When In4S3 (space group Pnnm) is calculated with r2SCAN, the shear modulus is 18 GPa and the Young's modulus is 44 GPa.